At the rVV10 level, a neutral Sb vacancy defect (site 2 of 3) in In1 S2 Sb3 Te4 (P1) (supercell size: 30 atoms) shows an average nearest-neighbor outward relaxation at the defect site of -0.050 Å and a maximum atomic displacement in the host lattice of 0.855 Å.
At the r2SCAN meta-GGA level, a neutral La vacancy defect in La1 O4 V1 (I4₁/a) (supercell size: 48 atoms) shows an average nearest-neighbor outward relaxation at the defect site of 0.113 Å and a maximum atomic displacement in the host lattice of 0.394 Å.